- (0001) Zn₂Sc surface (P6₃/mmc), terminated by a half-occupied layer of Sc, with Zn beneath: r2SCAN work function 3.77 eV
- (111) GaCuRh₂ surface (Fm3̄m), terminated by a half-occupied layer of Rh, with Ga beneath: r2SCAN work function 4.62 eV
- (100) PtYSi surface (Pnma), terminated by 2 Y, with Si beneath: r2SCAN work function 3.25 eV
- (100) In₃Rh surface (P4₂/mnm), terminated by a half-occupied layer of In, with RhIn₂ beneath: r2SCAN work function 4.21 eV
- (001) IrFe₅ surface (Cmmm), terminated by 3 Fe, with Fe₂Ir beneath: r2SCAN work function 4.76 eV
- (100) CoHf₄P surface (P4/mcc), P-terminated, with Hf beneath: r2SCAN work function 4.57 eV
- (001) Nd₃Li₄Ge₄ surface (Immm), Nd-terminated, with NdGe₂ beneath: r2SCAN work function 2.08 eV
- LaMnNiGe2 (I-4m2), (101) surface, ending in half a plane of La over Ni: r2SCAN work function 3.05 eV
- (111) NbTi₇N₈ surface (Fm3̄m), terminated by a half-occupied layer of Ti, with 4 N beneath: r2SCAN work function 3.74 eV
- (101̄1) Zn₃Ta₄ surface (P6/mmm), terminated by a half-occupied layer of Zn, with Ta beneath: r2SCAN work function 4.08 eV
- (011) RuTa₁₁ surface (Immm), Ta-terminated, with Ta, Ta, Ta, Ta and Ta beneath: r2SCAN work function 3.77 eV
- Cu3O2 (R-3m), (11-20) surface, ending in half a plane of Cu over CuO2: r2SCAN work function 5.57 eV
- (101) Sn₆Ru₄Y surface (I4̄2m), terminated by a half-occupied layer of Sn, with YSn beneath: r2SCAN work function 3.92 eV
- (100) G-phase Fe₁₆Ta₆Si₇ surface, Ta₄Si₃-terminated, with 4 Fe beneath: r2SCAN work function 4.19 eV
- Sr2Pd2Al (Fdd2), (111) surface, ending in Sr over Al: r2SCAN work function 2.33 eV
- Dy2CoGe2 (C2/m), (20-1) surface, ending in Dy over DyGe: r2SCAN work function 2.84 eV
- (101̄1) VNbAu₂S₄ surface (P6̄m2), terminated by a half-occupied layer of S, with Au, S and S beneath: r2SCAN work function 5.17 eV
- (101) ReNbSi surface (Ima2), terminated by 2 Si, with 2 Nb beneath: r2SCAN work function 4.49 eV
- (001) Mo₂Sr₅N₇ surface (P1̄), Mo-terminated, with N beneath: r2SCAN work function 3.24 eV
- (100) NbTi₃N₄ surface (Pm3̄m), TiNbN₂-terminated, with Ti₂N₂ beneath: r2SCAN work function 2.71 eV
- (110) Ga₃RuY surface (Pm3̄m), terminated by 2 Ga, with Y₂Ru₂ beneath: r2SCAN work function 4.19 eV
- B2 RuGa (Pm-3m), (111) surface, ending in Ru over Ga: r2SCAN work function 4.65 eV
- (0001) PdMgLa surface (P6̄2m), La₃Pd-terminated, with Mg₃Pd₂ beneath: r2SCAN work function 2.80 eV
- (101̄1) Ag₄CaSb₂ surface (R3̄m), terminated by a half-occupied layer of Ca, with Ag beneath: r2SCAN work function 3.64 eV